Formula, Symmetry, Case, Functional, Remark, Theoretical energy band gap [eV]
Ge3S5Se, "P3m1, #156", keeping the Sn3S5Se lattice, optB88-vdW, doubtful: the gap is so narrow that the bands may be crossed or inverted, 0.13